Simulation summary

* Cd3HgS4 (space group Amm2), +1.5% biaxial strain in the (010) plane, other dimensions held: r2SCAN calculated VBM–CBM gap 1.1 eV